Simulation summary

* PtSnSeS2 [C2/m], -0.75% biaxial strain in the (010) plane: rVV10 E_strain 0.439 meV atom⁻¹, average of the two in-plane principal stresses (tension taken as positive) -0.379 GPa